First-principles data

Task: estimate the r2SCAN meta-GGA result for IrNb14Ti (Cmmm).
Answer: average Ti Bader charge 0.92 e, average Nb Bader charge 0.08 e and average Ir Bader charge -2.07 e

Q: What does r2SCAN meta-GGA give for TiNb5Pt2 (P-4m2)?
A: The plasma frequency is 2.71 eV, the vF,rms is 2.38 ×10⁵ m/s, the ρ0 × λ is 18.2 ×10⁻¹⁶ Ω m², the lowest free-carrier plasma energy is 2.69 eV, the ħω_p (max) is 2.72 eV and the resistivity scaling figure of merit ρλ for the best axis is 18.0 ×10⁻¹⁶ Ω m².

Task: estimate the r2SCAN meta-GGA result for ruthenium-99 Mössbauer spectra of Ru3Nb2Zr (P4/mmm).
Answer: site-averaged isomer shift δIS (rel. to Ru metal) 0.01 mm/s

Q: What does r2SCAN meta-GGA give for Cr2Mo2V3 (C2/m)?
A: The 3d-projected local density of states at the Fermi level per eV per vanadium atom is 0.95, the 4d-projected local density of states at the Fermi level per eV per molybdenum atom is 0.39 and the 3d-projected local density of states at the Fermi level per eV per chromium atom is 0.49.